First-principles data

Task: estimate the DFT-PBEsol result for LiTl2AlCl6 [Fm-3m].
Answer: compression modulus 31 GPa

Q: What does PET-OMAD-S (machine-learned potential) give for zincblende InBi?
A: The compression modulus is 35 GPa.

Task: estimate the SevenNet-0 (machine-learned potential) result for Mg2ScNbO6 [R3].
Answer: compression modulus 155 GPa

Task: estimate the DFT-PBEsol result for Zn4AsPN6 [Cm, No. 8].
Answer: compression modulus 178 GPa

Task: estimate the PET-MAD-S 1.6 (machine-learned potential) result for Zr4Ti3VAs4 [C2/m, No. 12].
Answer: compression modulus 122 GPa

Task: estimate the DFT-PBEsol result for RuRh2Zn [I-4m2, No. 119].
Answer: compression modulus 254 GPa

Q: What does DFT-PBEsol give for CsLaTe2O8 [P-3m1]?
A: The compression modulus is 16 GPa.

Task: estimate the DFT-HSE06 result for Zr3C2 [P-3m1, No. 164].
Answer: compression modulus 151 GPa

Q: What does SevenNet-l3i5 (machine-learned potential) give for Zr2Hf3Ir [R-3m]?
A: The compression modulus is 125 GPa.

Task: estimate the PET-OMAD-S (machine-learned potential) result for MgCd2S3 [P-3m1, No. 164].
Answer: compression modulus 78 GPa

Q: What does DFT (LDA) give for Sc3WO [Pm-3m, No. 221]?
A: The compression modulus is 146 GPa.

Q: What does DFT-PBEsol give for TaNb5C3 [R3]?
A: The compression modulus is 241 GPa.

Task: estimate the DFT-PBEsol result for Ti3Zn2Si [P4/mmm, No. 123].
Answer: compression modulus 129 GPa

Q: What does MACE-MPA-0 (machine-learned potential) give for Ba2RuSnO6 [P4/mmm, No. 123]?
A: The compression modulus is 142 GPa.

Q: What does PET-OMat-S (machine-learned potential) give for Cs2CdSnI6 [Fm-3m, No. 225]?
A: The compression modulus is 16 GPa.

Task: estimate the DFT-HSE06 result for Zr3TiN [Pm-3m].
Answer: compression modulus 149 GPa

Task: estimate the DFT-PBEsol result for TiHfSb [I4/mmm, No. 139].
Answer: compression modulus 113 GPa

Q: What does rVV10 give for GaSBr [Pmn2_1, No. 31]?
A: The compression modulus is 23 GPa.

Task: estimate the DFT-HSE06 result for BaRuIn3 [Pm-3m, No. 221].
Answer: compression modulus 67 GPa

Task: estimate the MACE-MPA-0 (machine-learned potential) result for Al2CO [P-4m2, No. 115].
Answer: compression modulus 174 GPa

Q: What does EAM (force field) give for TiCoAl2 [P4/mmm, No. 123]?
A: The compression modulus is 110 GPa.

Task: estimate the AM05 result for Cd2GeO4 [I-42m].
Answer: compression modulus 59 GPa

Task: estimate the PET-OMat-S (machine-learned potential) result for LuInW2O8 [P-3m1, No. 164].
Answer: compression modulus 30 GPa

Q: What does PET-OMat-S (machine-learned potential) give for Ti6In2P [P-62m, No. 189]?
A: The compression modulus is 107 GPa.